Computed values

Task: estimate the HSE06 result for LaLiOTe [P4/nmm].
Answer: calculated direct gap Eg^dir 3.12 eV, calculated SOC-corrected band gap 2.65 eV and calculated spin-orbit-corrected direct band-gap energy 2.83 eV

Task: estimate the r2SCAN+rVV10 result for Ba2C2I [P-1].
Answer: G-modulus 15.2 GPa, Young's modulus E 39.4 GPa, Poisson ratio (ν) 0.30, density ρ 4.69 g/cm^3, hydrostatic bulk modulus 32.0 GPa and universal elastic anisotropy (AU) 1.2

Task: estimate the HSE06 result for HgMgBr4 [R-3m].
Answer: calculated direct gap Eg^dir 3.24 eV, calculated SOC-corrected band gap 3.09 eV and calculated spin-orbit-corrected direct band-gap energy 3.09 eV

Q: What does r2SCAN+rVV10 give for BiBaSb [Cmcm]?
A: The average volume per atom is 35.8 A^3/atom.

Task: estimate the r2SCAN+rVV10 result for CuDyCaTe3 [P21/m].
Answer: electron band mass 0.38 m_e

Q: What does r2SCAN give for Pt6Ca3SiB2 [R-3m]?
A: The number of 5d electrons per platinum atom in filled states is 9.0, the DOS-weighted average of E − EF over occupied Pt 5d states is -4.19 eV, the number of 3p electrons per silicon atom in filled states is 3.3, the DOS-weighted average of E − EF over occupied Si 3p states is -3.69 eV, the number of 2p electrons per boron atom in filled states is 2.6 and the DOS-weighted average of E − EF over occupied B 2p states is -5.37 eV.

Q: What does HSE06 give for YCsSeS [P63mc]?
A: The calculated VBM–CBM gap is 2.81 eV.

Q: What does r2SCAN+rVV10 give for AgTeS [P1]?
A: The number of 4d electrons per silver atom in filled states is 9.9, the centre of gravity of the occupied Ag 4d states with respect to the top of the valence band is -4.11 eV, the number of 5s electrons per tellurium atom in filled states is 1.9, the centre of gravity of the occupied Te 5s states with respect to the top of the valence band is -11.56 eV, the number of 5p electrons per tellurium atom in filled states is 3.9 and the centre of gravity of the occupied Te 5p states with respect to the top of the valence band is -3.67 eV.